First-principles data

Formula; System; Method; Remark; Result
amorphous gallium-zinc oxide (2:1 Ga:Zn); "H atom (neighbours Ga at 1.54 Å (which has 3 O); nearest O at 2.74 and 2.80 Å) at an O vacancy holding one H (charge 0; as H on metal; the missing O was bonded to 2 Ga and 1 Zn; nearest metals Ga at 1.8 Å, Ga at 2.1 Å, Zn at 2.4 Å, Ga at 3.6 Å and Ga at 3.6 Å)"; HSE06 on r2SCAN geometries; "not checked against measurements; a learned potential made the glass; it may ionize in a larger cell; this form is never the stable one in HSE06"; "one-third of the trace of the ¹H hyperfine tensor 39.3 MHz; principal ¹H hyperfine coupling constant of least magnitude 33.6 MHz; intermediate-magnitude principal value of the ¹H hyperfine tensor 35.1 MHz; ¹H hyperfine interaction along the principal axis of strongest coupling 49.3 MHz"
a-InGaZnO4 (cooling rate 270 K/ps); "H atom (neighbours Zn at 1.79 Å (which has 4 O), Zn at 1.97 Å (4 O), In at 2.30 Å (5 O); nearest O at 2.30 and 2.36 Å) at interstitial H (charge 0; as H on metal; nearest metals Zn at 1.8 Å, Zn at 2.0 Å, In at 2.3 Å, Ga at 2.7 Å and Ga at 3.1 Å)"; r2SCAN; "a learned potential made the glass; this form is never the stable one in HSE06"; "one-third of the trace of the ¹H hyperfine tensor 740 MHz; principal ¹H hyperfine coupling constant of least magnitude 738 MHz; intermediate-magnitude principal value of the ¹H hyperfine tensor 740 MHz; ¹H hyperfine interaction along the principal axis of strongest coupling 741 MHz"
amorphous Ga-Zn oxide (Ga:Zn = 5:1); "H atom (neighbours Ga at 1.55 Å (which has 3 O), Ga at 2.18 Å (3 O); nearest O at 2.46 and 2.74 Å) at an O vacancy holding one H (charge 0; as H on metal; the missing O was bonded to 3 Ga; nearest metals Ga at 1.7 Å, Ga at 1.8 Å, Ga at 2.0 Å, Ga at 3.2 Å and Ga at 3.5 Å)"; r2SCAN; "not checked against measurements; a learned potential made the glass; this form is never the stable one in HSE06"; "one-third of the trace of the ¹H hyperfine tensor 117 MHz; principal ¹H hyperfine coupling constant of least magnitude 110 MHz; intermediate-magnitude principal value of the ¹H hyperfine tensor 112 MHz; ¹H hyperfine interaction along the principal axis of strongest coupling 128 MHz"
Ga2O3 in the amorphous phase; "H atom (neighbours Ga at 1.55 Å (which has 4 O); nearest O at 2.52 and 2.56 Å) at an O vacancy holding one H (charge 0; as H on metal; the missing O was bonded to 3 Ga; nearest metals Ga at 1.2 Å, Ga at 1.8 Å, Ga at 2.5 Å, Ga at 3.1 Å and Ga at 3.2 Å)"; HSE06 on r2SCAN geometries; "not checked against measurements; a learned potential made the glass; this form is never the stable one in HSE06"; "one-third of the trace of the ¹H hyperfine tensor 15.1 MHz; principal ¹H hyperfine coupling constant of least magnitude 12.7 MHz; intermediate-magnitude principal value of the ¹H hyperfine tensor 13.9 MHz; ¹H hyperfine interaction along the principal axis of strongest coupling 18.7 MHz"
amorphous In-Ga-Zn oxide (In:Ga:Zn = 1:1:4); "H atom (neighbours Zn at 1.73 Å (which has 4 O), Zn at 2.02 Å (5 O); nearest O at 2.45 and 2.50 Å) with the most spin in its sphere at interstitial H (charge 0; as H on metal; nearest metals Zn at 1.7 Å, Zn at 2.0 Å, Zn at 3.0 Å, Zn at 3.2 Å and In at 3.3 Å)"; r2SCAN; "a learned potential made the glass; the structure isn't a minimum in HSE06; this form is never the stable one in HSE06"; "one-third of the trace of the ¹H hyperfine tensor 842 MHz; principal ¹H hyperfine coupling constant of least magnitude 840 MHz; intermediate-magnitude principal value of the ¹H hyperfine tensor 841 MHz; ¹H hyperfine interaction along the principal axis of strongest coupling 844 MHz"
amorphous Ga-Zn oxide (Ga:Zn = 1:2); "H atom (neighbours Ga at 1.65 Å (which has 3 O), Zn at 1.95 Å (3 O), Zn at 2.25 Å (3 O); nearest O at 2.75 and 2.83 Å) at an O vacancy holding one H (charge 0; as H on metal; the missing O was bonded to 1 Ga and 3 Zn; nearest metals Ga at 1.8 Å, Zn at 2.1 Å, Zn at 2.2 Å, Zn at 3.0 Å and Ga at 3.3 Å)"; HSE06 on r2SCAN geometries; "not checked against measurements; a learned potential made the glass; this form is never the stable one in HSE06"; "one-third of the trace of the ¹H hyperfine tensor 11.9 MHz; principal ¹H hyperfine coupling constant of least magnitude 8.4 MHz; intermediate-magnitude principal value of the ¹H hyperfine tensor 8.5 MHz; ¹H hyperfine interaction along the principal axis of strongest coupling 18.8 MHz"
amorphous indium gallium zinc oxide with an atomic ratio of In:Ga:Zn = 1:1:2; "H atom (neighbours In at 2.19 Å (which has 5 O); nearest O at 2.55 and 2.68 Å; H at 0.787 Å) at an O vacancy holding two H (charge +1; as H2; the missing O was bonded to 2 In and 2 Zn; nearest metals In at 2.1 Å, Zn at 2.3 Å, In at 2.6 Å, Zn at 3.0 Å and Ga at 3.4 Å)"; HSE06 on r2SCAN geometries; "not checked against measurements; a learned potential made the glass; it may ionize in a larger cell; this form is never the stable one in HSE06"; "one-third of the trace of the ¹H hyperfine tensor -22.1 MHz; principal ¹H hyperfine coupling constant of least magnitude 4.0 MHz; intermediate-magnitude principal value of the ¹H hyperfine tensor -34.5 MHz; ¹H hyperfine interaction along the principal axis of strongest coupling -35.9 MHz"
amorphous In-Zn oxide (In:Zn = 2:1); "H atom (neighbours In at 1.87 Å (which has 5 O), In at 2.11 Å (5 O); nearest O at 2.40 and 2.50 Å) at an O vacancy holding one H (charge 0; as H on metal; the missing O was bonded to 4 In; nearest metals In at 2.0 Å, In at 2.2 Å, In at 2.2 Å, In at 2.7 Å and Zn at 3.6 Å)"; r2SCAN; "not checked against measurements; a learned potential made the glass; it may ionize in a larger cell; this form is never the stable one in HSE06"; "one-third of the trace of the ¹H hyperfine tensor 31.4 MHz; principal ¹H hyperfine coupling constant of least magnitude 30.5 MHz; intermediate-magnitude principal value of the ¹H hyperfine tensor 30.8 MHz; ¹H hyperfine interaction along the principal axis of strongest coupling 32.8 MHz"
amorphous indium gallium zinc oxide with an atomic ratio of In:Ga:Zn = 5:1:6; "H atom (neighbours Zn at 1.74 Å (which has 4 O); nearest O at 2.26 and 2.46 Å) at interstitial H (charge 0; as H on metal; nearest metals Zn at 1.7 Å, In at 2.5 Å, Zn at 3.1 Å, In at 3.1 Å and In at 3.3 Å)"; r2SCAN; "a learned potential made the glass; the structure isn't a minimum in HSE06; this form is never the stable one in HSE06"; "one-third of the trace of the ¹H hyperfine tensor 811 MHz; principal ¹H hyperfine coupling constant of least magnitude 808 MHz; intermediate-magnitude principal value of the ¹H hyperfine tensor 810 MHz; ¹H hyperfine interaction along the principal axis of strongest coupling 814 MHz"
amorphous gallium-zinc oxide (1:5 Ga:Zn); "H atom (neighbours Zn at 1.73 Å (which has 4 O), Zn at 1.79 Å (4 O); nearest O at 2.27 and 2.48 Å) with the most spin in its sphere at interstitial H (charge 0; as H on metal; nearest metals Zn at 1.7 Å, Zn at 1.8 Å, Zn at 2.4 Å, Zn at 2.7 Å and Zn at 3.4 Å)"; HSE06 on r2SCAN geometries; "a learned potential made the glass; the structure isn't a minimum in HSE06; this form is never the stable one in HSE06"; "one-third of the trace of the ¹H hyperfine tensor 743 MHz; principal ¹H hyperfine coupling constant of least magnitude 740 MHz; intermediate-magnitude principal value of the ¹H hyperfine tensor 743 MHz; ¹H hyperfine interaction along the principal axis of strongest coupling 745 MHz"
amorphous In-Zn oxide (In:Zn = 1:3); "H that isn't a hydroxyl's at interstitial H (charge 0; with a neutral H atom or a hole on O)"; LAK on r2SCAN geometries; "a learned potential made the glass; such forms are almost never the stable ones; some sites aren't minima in HSE06; most sites ionize in HSE06"; "average isotropic ¹H hyperfine coupling constant over 11 sites 735 MHz; min a_iso(¹H) over 11 sites 295 MHz; highest ¹H isotropic hyperfine coupling A_iso among 11 sites 1071 MHz; 1σ dispersion in the isotropic part of the ¹H hyperfine tensor over 11 sites 190 MHz"
amorphous In-Zn oxide (In:Zn = 1:5); "H atom (neighbours Zn at 1.71 Å (which has 3 O), Zn at 1.72 Å (4 O); nearest O at 2.35 and 2.70 Å) at an O vacancy holding two H (charge +1; as two H on metals; the missing O was bonded to 4 Zn; nearest metals Zn at 1.8 Å, Zn at 1.9 Å, Zn at 2.3 Å, Zn at 2.4 Å and Zn at 3.1 Å)"; LAK on r2SCAN geometries; "a learned potential made the glass; the structure isn't a minimum in HSE06; this form is never the stable one in HSE06"; "one-third of the trace of the ¹H hyperfine tensor 447 MHz; principal ¹H hyperfine coupling constant of least magnitude 446 MHz; intermediate-magnitude principal value of the ¹H hyperfine tensor 447 MHz; ¹H hyperfine interaction along the principal axis of strongest coupling 450 MHz"
amorphous Ga-Zn oxide (Ga:Zn = 1:1); "H atom (neighbours Ga at 1.56 Å (which has 2 O), Ga at 1.96 Å (4 O); nearest O at 2.30 and 2.50 Å) at an O vacancy holding one H (charge 0; as H on metal; the missing O was bonded to 1 Ga and 2 Zn; nearest metals Ga at 1.6 Å, Zn at 1.7 Å, Zn at 2.3 Å, Ga at 3.2 Å and Ga at 3.4 Å)"; r2SCAN; "not checked against measurements; a learned potential made the glass; this form is never the stable one in HSE06"; "one-third of the trace of the ¹H hyperfine tensor 160 MHz; principal ¹H hyperfine coupling constant of least magnitude 158 MHz; intermediate-magnitude principal value of the ¹H hyperfine tensor 160 MHz; ¹H hyperfine interaction along the principal axis of strongest coupling 163 MHz"
amorphous indium gallium zinc oxide with an atomic ratio of In:Ga:Zn = 3:1:2; "H atom (neighbours In at 1.86 Å (which has 4 O), In at 2.01 Å (5 O); nearest O at 2.75 and 2.77 Å) at an O vacancy holding two H (charge +1; as two H on metals; the missing O was bonded to 2 In, 1 Ga and 1 Zn; nearest metals In at 2.1 Å, In at 2.1 Å, Ga at 2.3 Å, Zn at 2.8 Å and Ga at 3.3 Å)"; LAK on r2SCAN geometries; "a learned potential made the glass; this form is never the stable one in HSE06"; "one-third of the trace of the ¹H hyperfine tensor 2 MHz; principal ¹H hyperfine coupling constant of least magnitude 0.1 MHz; intermediate-magnitude principal value of the ¹H hyperfine tensor 0.6 MHz; ¹H hyperfine interaction along the principal axis of strongest coupling 5.4 MHz"
amorphous indium gallium zinc oxide with an atomic ratio of In:Ga:Zn = 3:2:1; "H that isn't a hydroxyl's at an O vacancy holding one H (charge 0; with one electron trapped on metals)"; LAK on r2SCAN geometries; "not checked against measurements; a learned potential made the glass; such forms are almost never the stable ones; most sites may ionize in a larger cell"; "average isotropic ¹H hyperfine coupling constant over 7 sites 93 MHz; min a_iso(¹H) over 7 sites 4 MHz; highest ¹H isotropic hyperfine coupling A_iso among 7 sites 281 MHz; 1σ dispersion in the isotropic part of the ¹H hyperfine tensor over 7 sites 91 MHz"
amorphous indium gallium zinc oxide with an atomic ratio of In:Ga:Zn = 1:2:1; "H atom (neighbours Ga at 1.71 Å (which has 3 O); nearest O at 2.25 and 2.35 Å) with the most spin in its sphere at interstitial H (charge 0; as H on metal; nearest metals Ga at 1.7 Å, Ga at 2.7 Å, In at 2.9 Å, Ga at 3.0 Å and Ga at 3.1 Å)"; r2SCAN; "a learned potential made the glass; this form is never the stable one in HSE06"; "one-third of the trace of the ¹H hyperfine tensor 946 MHz; principal ¹H hyperfine coupling constant of least magnitude 938 MHz; intermediate-magnitude principal value of the ¹H hyperfine tensor 943 MHz; ¹H hyperfine interaction along the principal axis of strongest coupling 956 MHz"
amorphous indium gallium zinc oxide with an atomic ratio of In:Ga:Zn = 4:1:1; "H atom (neighbours Zn at 1.70 Å (which has 4 O); nearest O at 2.25 and 2.33 Å) with the most spin in its sphere at interstitial H (charge 0; as H on metal; nearest metals Zn at 1.7 Å, In at 2.5 Å, In at 2.7 Å, Zn at 2.9 Å and In at 3.1 Å)"; r2SCAN; "a learned potential made the glass; the structure isn't a minimum in HSE06; this form is never the stable one in HSE06"; "one-third of the trace of the ¹H hyperfine tensor 910 MHz; principal ¹H hyperfine coupling constant of least magnitude 909 MHz; intermediate-magnitude principal value of the ¹H hyperfine tensor 910 MHz; ¹H hyperfine interaction along the principal axis of strongest coupling 911 MHz"
amorphous indium gallium zinc oxide with an atomic ratio of In:Ga:Zn = 2:1:3; "H atom (neighbours Zn at 1.69 Å (which has 3 O), In at 2.10 Å (4 O); nearest O at 2.75 and 2.83 Å) at an O vacancy holding one H (charge 0; as H on metal; the missing O was bonded to 2 In, 1 Ga and 1 Zn; nearest metals Zn at 2.1 Å, In at 2.2 Å, In at 2.2 Å, Ga at 2.2 Å and Zn at 3.4 Å)"; HSE06 on r2SCAN geometries; "not checked against measurements; a learned potential made the glass; this form is never the stable one in HSE06"; "one-third of the trace of the ¹H hyperfine tensor 124 MHz; principal ¹H hyperfine coupling constant of least magnitude 119 MHz; intermediate-magnitude principal value of the ¹H hyperfine tensor 120 MHz; ¹H hyperfine interaction along the principal axis of strongest coupling 131 MHz"
amorphous indium gallium zinc oxide with an atomic ratio of In:Ga:Zn = 2:1:2; "H atom (neighbours Ga at 1.66 Å (which has 3 O), Zn at 1.68 Å (3 O); nearest O at 2.79 and 2.80 Å) at an O vacancy holding one H (charge 0; as H on metal; the missing O was bonded to 1 In, 1 Ga and 1 Zn; nearest metals Ga at 1.8 Å, Zn at 1.9 Å, In at 2.7 Å, Zn at 3.0 Å and Zn at 3.3 Å)"; LAK on r2SCAN geometries; "not checked against measurements; a learned potential made the glass; it may ionize in a larger cell; this form is never the stable one in HSE06"; "one-third of the trace of the ¹H hyperfine tensor 27.1 MHz; principal ¹H hyperfine coupling constant of least magnitude 23.4 MHz; intermediate-magnitude principal value of the ¹H hyperfine tensor 23.9 MHz; ¹H hyperfine interaction along the principal axis of strongest coupling 33.9 MHz"
amorphous indium-zinc oxide (1:2 In:Zn); "H atom (neighbours Zn at 1.66 Å (which has 3 O), Zn at 1.80 Å (4 O); nearest O at 2.38 and 2.61 Å) at interstitial H (charge 0; as H on metal; nearest metals Zn at 1.7 Å, Zn at 1.8 Å, Zn at 2.5 Å, Zn at 3.1 Å and In at 3.3 Å)"; HSE06 on r2SCAN geometries; "a learned potential made the glass; the structure isn't a minimum in HSE06; this form is never the stable one in HSE06"; "one-third of the trace of the ¹H hyperfine tensor 486 MHz; principal ¹H hyperfine coupling constant of least magnitude 485 MHz; intermediate-magnitude principal value of the ¹H hyperfine tensor 485 MHz; ¹H hyperfine interaction along the principal axis of strongest coupling 489 MHz"
amorphous indium gallium zinc oxide with an atomic ratio of In:Ga:Zn = 1:3:2; "H that isn't a hydroxyl's at an O vacancy holding one H (charge 0; with one electron trapped on metals)"; LAK on r2SCAN geometries; "not checked against measurements; a learned potential made the glass; such forms are almost never the stable ones; some sites may ionize in a larger cell"; isotropic ¹H hyperfine coupling (mean over the 6 sites where it's bonded to 1 Ga and 1 Zn) 75 MHz